PBEsol run on Ge6SSe3Te2 (Pm, no. 6) finished: mean atomic volume = 22.8 Å3/atom
r²SCAN run on molybdenum rhenium sulfide MoReS4, 2D form, biaxial in-plane strain ε = +1.6% finished: work function Φ = 4.45 eV
GFN1-xTB (tight binding) run on GeSi5C6 (P31m, no. 157), +0.5% (10-10) biaxial strain finished: conduction-band effective mass = 0.52 m₀
BLYP run on WMoRu5Ir intermetallic (Amm2, no. 38) (remark: doubtful: it includes the strain energy of another functional's geometry) finished: heat of formation = -0.10 eV/atom
PET-OMat-S (machine-learned potential) run on scandium bismuth iron oxide ScBiFe2O6 (R3, no. 146) finished: wavenumber of the lowest-lying optical phonon at the Brillouin zone centre (negative if imaginary) = 122.1 cm⁻¹
rVV10 run on CuGeO2 (P4/nmm) finished: crystal density = 4.782 g/cm³, mean NN distance = 2.049 angstrom, lattice constant a = 3.828 angstrom, unit-cell edge length c = 7.970 angstrom, ⟨d⟩ from the Cu site to its 4 NNs = 1.943 angstrom
PBE run on hafnium titanium silicide HfTi3Si4 (Pm, no. 6) finished: lattice constant a = 5.084 angstrom, lattice parameter b = 3.685 angstrom, unit-cell edge length c = 6.649 angstrom, crystal density = 5.790 g/cm³, mean NN distance = 2.516 angstrom, cell angle beta (conventional cell) = 90.51 deg
MACE-MPA-0 (machine-learned potential) run on SbNbO4 (Pnna, no. 52) finished: heat of formation = -2.24 eV/atom